DFT results

With r²SCAN+rVV10, we obtain for a TiW(100) [bcc (100)]/LaSF(001) junction a closest atomic contact across the interface of 2.39 Å and an interface dipole barrier of -0.57 eV.
Calculations on H as an interstitial at the interface of Al(001) on Si(001) (1.69×10¹⁴ per cm²) with r²SCAN (remark: an idealized interface; this method failed its lab check) yield an n-type SBH modulation by the interfacial dopant, relative to the undoped contact of 0.00 eV.
With r²SCAN with HSE06 band edges, we obtain for the Si(100)–Hf₃Si₂ interface, with In segregation (remark: this method failed its lab check) an n-type Schottky barrier height of 0.30 eV and a p-type Schottky barrier height of 0.82 eV.
Calculations on the In₂AsP(110)–NbC interface with r²SCAN with HSE06 band edges (remark: this method failed a lab check: a barrier's change between two contacts on one III–V crystal; this method failed a lab check: a barrier's change between two nitrides or other such compounds on Si or Ge) yield an n-type Schottky barrier height of -0.41 eV and a p-type Schottky barrier height of 1.16 eV.
With r²SCAN+rVV10 with HSE06 band edges, we obtain for the BaCO₃(100)/InSb(111)A heterojunction a VBO (BaCO₃ − InSb) of -3.09 eV and a CBO (BaCO₃ − InSb) of 3.08 eV.
With r²SCAN+rVV10 with HSE06 band edges, we obtain for F-43m GaAs(110) on Pnma Sb2S3(100) a VBO (GaAs − Sb₂S₃) of 1.48 eV and a CBO (GaAs − Sb₂S₃) of 1.00 eV.
With r²SCAN+rVV10, we obtain for Ce(111) on TiSi(001) (FeB structure) (remark: this method failed its lab check) an interface separation energy of 2.90 J/m2, a work of adhesion (limited to the metal's work of cohesion) of 2.87 J/m2 and a contact angle of 0 deg.
Calculations on Pm-3m ScAl3(100) on P42/nmc HfO2(001) with r²SCAN+rVV10 yield a closest atomic contact across the interface of 1.81 Å and an interface dipole barrier of 0.14 eV.